First-principles data

At the LAK on r²SCAN geometries level, a Ga atom (bonded to 4 O; 3.50 Å from the defect) at an O vacancy holding one H (charge +1; as H on metal; the missing O was bonded to 3 Ga; nearest metals Ga at 1.7 Å, Ga at 2.0 Å, Ga at 2.2 Å, Ga at 3.5 Å and Ga at 3.5 Å) in a-InGaZnO (In:Ga:Zn = 1:3:2) (remark: such values missed their lab check; a learned potential made the glass; the sign means little, as η is near 1) shows a ⁷¹Ga quadrupolar coupling constant C_Q of 18.9 MHz. At the ωB97M-V//r²SCAN+rVV10 level, the etch step (*O)3SiF + HF(g) + H2O(g) → (*O)2SiF2 + *OH + H2O(g) (HF breaking the Si-O back bond, with H2O as the proton's relay) on amorphous SiO₂ slab with an areal density of 4.1 OH per nm² (at a site where one Si atom starts bonded to F at 1.59, O at 1.60, O at 1.62, O at 1.63 Å, 1.45 nm² cell) (remark: not checked against measurements; one patch of a glass that a learned potential made; one site of one small amorphous model; the reference surface relaxed to a lower form; the surface is metastable, as it has a lower form) shows a co-adsorption energy of both molecules before reaction (negative if bound) of -1.21 eV, an energy of reaction between the separated reactants and the separated products of -1.05 eV, an energy of the separated products relative to the separated reactants, at the most favourable site found of -1.61 eV and a reaction energy with products still adsorbed, relative to the separated reactants of -1.62 eV. At the r²SCAN+rVV10 level, one Mn atom on free-standing graphene with a single C vacancy whose 3 rim atoms are replaced by N (remark: this method missed its lab check) shows a binding energy at the global-minimum site with respect to the free atom, positive if bound of 4.24 eV, a ΔE_TS for atom permeation, referenced to the gas-phase atom of -1.78 eV, a most favorable site energy measured from bulk manganese of -0.79 eV, a relative energy of the pass-through transition state (zero: Mn atom in its bulk) of 1.67 eV, an energy relative to an adatom on the pristine sheet at its deepest site of -3.83 eV and an energy at the through-sheet saddle point with respect to an adatom on the defect-free sheet of -1.37 eV. At the HSE06 ΔSCF on r²SCAN+rVV10 geometries level, a C atom (bonded to H and 2 O, and to Si of the surface) of intact adsorbed HCOOH on bare Si(100), with buckled dimers (p(2×2)) (coverage 0.85 per nm²) (remark: not checked against measurements; at best metastable, as a reacted form is lower) shows a ΔE_b(C 1s) relative to the C site with bonds to H and 2 O in an isolated HCOOH molecule of -4.44 eV.